Simulation summary

gaseous RuCl2(NH2), name: amidodichlororuthenium; binary-encounter-Bethe (BEB) theory on G0W0 levels//ωB97X-D3(BJ) (remark: not checked against measurements); total cross section for ionization by electron impact at 70 eV: 15.9 Å²; total cross section for ionization by electron impact at 100 eV: 15.4 Å²; total cross section for ionization by electron impact at 200 eV: 12.2 Å²; total cross section for ionization by electron impact at 500 eV: 7.14 Å²; total cross section for ionization by electron impact at 1000 eV: 4.32 Å²
rutile SnO2 in P42/mnm, Cd on Sn's site, in its lowest form at each charge; r2SCAN (remark: the supercell may bias an open shell's anisotropy; not checked against measurements); lowest eigenvalue of the elastic dipole tensor in charge state 0 (positive for lattice expansion): 4.5 eV; middle principal value of the elastic dipole tensor Pij at q = 0 (positive = expands the crystal): 4.7 eV; elastic dipole tensor, max. principal value (q = 0, > 0 for expansion): 7.8 eV
hydroxylated α-Al2O3(0001) surface bearing 15.3 bridging OH per nm², reaction O-H* + (O)2InMe* → (O)3In* + CH4 (later ligand exchange; following O-H* + InMe3 → O-InMe2* + CH4 and then O-H* + O-InMe2* → (O)2InMe* + CH4; the grafted In is bonded to two O and one OH of the surface), 1.37 nm² surface cell; r²SCAN+rVV10; zero-point correction to the activation barrier (from the start of the path): -0.14 eV; zero-point vibrational energy correction to the reaction energy with the products separated: -0.05 eV
Pca2₁ HfO2 with 6.25% Tm on cation sites, compensated by vacancies on 1.56% of O sites, fully relaxed, one Hf30Tm2O63 SQS, lowest unconstrained polarization switching pathway found for 32 f.u.; r²SCAN+rVV10 (remark: 4f levels left out); cell volume per cation at the saddle point: 33.16 Å^3; calculated band gap (at the transition state): 3.78 eV